First-principles data

MGGAC gives neutral antisite As on the Sb sublattice in a sheet of SbAsO3 (30-atom simulation cell) (remark: doubtful) a CBM depth below vacuum of 1.74 eV.